Calculations on ordered Mg₀.₂₅Cd₀.₂₅Zn₀.₅O in I4̄2m with r2SCAN meta-GGA yield a formation energy per atom of -1.80 eV/atom.

With r2SCAN+rVV10, we obtain for In₂Se₂S in I4₁md a formation energy per atom of -0.62 eV/atom.